First-principles data

When the (110) surface of V2Sn (I4/mmm) (6.9 Å film) is calculated with DFT-LDA, the work function is 4.50 eV.
We ran hybrid DFT (HSE06) on the (100) surface of FePt4 (I4/m) (6.1 Å film) and found that its work function is 5.03 eV.
When a (101̄0) slab of YAlSi (P6̄2m) (18.1 Å film) is calculated with PET-MAD-S 1.6 (machine-learned potential), the surface energy is 1.18 J/m2.
We ran SevenNet-0 (machine-learned potential) on Sr₃LaPd₄As₄ (C2/m) and found that its shear modulus (Hill average) is 22.63 GPa, its Young's modulus (Hill average) is 61.08 GPa, its highest zone-centre vibration of the computed cell is 167.1 cm⁻¹, its energy of mixing from LaPdAs and SrPdAs in the P63/mmc structure is -0.801 meV/atom, its Poisson's ratio (Hill average) is 0.349 and its longitudinal speed of sound in a polycrystal is 3.855 km/s.
We ran MS-B86bl on the (001) surface of LaAs2 (P21/c) (20.3 Å film) and found that its electron affinity is 3.12 eV.
When niobium at the titanium position in TiV₂Sn (P4₂/mmc) (12.5% Nb) is calculated with r2SCAN+SOC (remark: doubtful: the cells may differ in a second way, such as a distortion that only some of them made, so their differences needn't come from the stated change), the density of states within about 0.4 eV of the Fermi level is 1.271 states/eV per atom.
We ran PBEsol+DMFT on neutral hydrogen in an interstitial position in GeCr₂VSe₆ (R3) (40-atom cell) and found that its largest lasting moment of a d shell in the paramagnet is 3.280 μB and its largest instantaneous moment of a d shell is 3.503 μB.
We ran optB88-vdW on a (001) slab of TiPd₂ (I4/mmm) (17.2 Å film) (remark: doubtful: it includes the strain energy of another functional's geometry) and found that its surface energy is 1.84 J/m2.
We ran DFT (r2SCAN) on a (100) slab of PdAu (Pmma) (9.3 Å film) and found that its mean distance to the nearest neighbour is 2.801 Å, its distance between the film's outermost nuclei is 7.096 Å and its shortest distance between two atoms is 2.799 Å.
When the (11-20) surface of VCo2Si3 (R3m) (3.7 Å film) is calculated with HISS, the calculated band gap is 0.00 eV.
When PtAgO2 (P2/m) is calculated with MACE-MPA-0 (machine-learned potential), the energy of formation is -0.46 eV/atom.
We ran hybrid DFT (HSE06) on a neutral vacant palladium site (site 3 of 5) in TaPd₁₄Cu (P4/mmm) (32-atom cell, from the pure elements) (remark: doubtful: it includes the strain energy of another functional's geometry) and found that its defect formation energy is 1.60 eV.
We ran DFT (r2SCAN) on a (010) slab of V₅Mn₆Ge (Cmmm) (6.0 Å film) (remark: doubtful) and found that its density of states within about 0.2 eV of the Fermi level is 0.757 states/eV per atom, its spin polarisation near the Fermi level is -28.52 % and its largest spin moment on one atom is 3.517 μB.
When a freestanding sheet of Bi₂Se₂Te (R3m) (3 layers) is calculated with PET-OMat-S+D3(BJ) (machine-learned potential), the cleavage energy is 0.39 J/m2.
We ran HISS on a (112̄0) slab of PdCo₂NiGe₂ (P3m1) (8.0 Å film) (remark: doubtful) and found that its work function is 4.84 eV.
We ran rMS-RPBEl on a (0001) slab of Ca₃InN₃ (P6₃/m) (5.0 Å film) (remark: doubtful: it includes the strain energy of another functional's geometry) and found that its surface energy is 0.46 J/m2.
When Bi₆TeO₁₂ (R3̄) is calculated with hybrid DFT (HSE06), the lattice constant a is 10.58 Å and the lattice constant c is 9.315 Å.
When NaLi₂Ca₆N₃Te₃ (C2/m) is calculated with DFT (r2SCAN), the hole mass (harmonic mean over directions) is 0.429 m_e and the energy of mixing from LiCa2NTe and NaCa2NTe in the P4/mmm structure is -0.631 meV/atom.
When MgInSnBi (P4mm) is calculated with DFT (PBEsol), the bulk modulus is 48 GPa.
When the (100) surface of Zr2Nb (P4/nmm) (8.3 Å film) is calculated with WC (remark: doubtful: it includes the strain energy of another functional's geometry), the surface energy is 1.91 J/m2.
We ran DFT (PBEsol) on MnCo2Sn3 (Cmmm) and found that its volume is 17.0 Å³/atom.
We ran BLYP on a neutral vacant rubidium site (13-fold site) in Rb₅RhSeO₂ (P4/mmm) (36-atom cell) and found that its net spin moment of the cell is 7 μB and its largest spin moment on one atom is 1.204 μB.
We ran hybrid DFT (HSE06) on a neutral iridium-on-gallium antisite defect in Ir₇Ga (Fm3̄m) (32-atom cell) and found that its density of states within about 0.4 eV of the Fermi level is 0.538 states/eV per atom.
We ran DFT-LDA on a neutral vacant antimony site (site 1 of 4) in In₂AlPSb₂ (Cm) (36-atom cell, from the pure elements) (remark: doubtful: it includes the strain energy of another functional's geometry) and found that its defect formation energy is 2.37 eV.
We ran DFT (r2SCAN) on Mg₂RhSn (P6₃/mmc) (remark: doubtful) and found that its density of states within about 0.4 eV of the Fermi level is 0.353 states/eV per atom.
When bismuth at the sulfur position (site 1 of 2) in Cd₅S₃Se₂ (Immm) (1 in 9) is calculated with DFT (r2SCAN), the lattice constant a is 3.965 Å, the lattice constant b is 5.615 Å, the lattice constant c is 19.82 Å, the mean distance from the doped site to its 6 nearest neighbours is 2.963 Å and the change in volume per atom is 3.345 %.
When a (010) slab of InAuNiSn (C2/m) (4.1 Å film) is calculated with DFT (r2SCAN), the density of states within about 0.2 eV of the Fermi level is 0.491 states/eV per atom.
When the (110) surface of HfMnIr2 (Fm-3m) (8.9 Å film) is calculated with DFT (PBEsol), the net moment is 1.02 μB/atom.
When Zn₁₇BS₁₈ (R3m) is calculated with DFT (r2SCAN) (remark: doubtful: the moment doesn't fit the electron count, so bands are partly filled on this k-mesh), the calculated widest gap near the Fermi level is 2.622 eV and the calculated gap between filled and empty levels is 0.000 eV.
When a neutral titanium-on-silicon antisite defect (site 2 of 2) in Ti₂Si₂MoC₅ (R3m) (40-atom cell, from the pure elements) is calculated with DFT (r2SCAN), the defect formation energy is -0.15 eV.
We ran hybrid DFT (HSE06) on FePt₄Ni₄ (I4/mmm) and found that its calculated band gap is 0.00 eV.
When the (100) surface of URh2Ge2 (P4/nmm) (8.3 Å film) is calculated with DFT (PBEsol) (remark: not the ground state), the net moment is 0.36 μB/atom.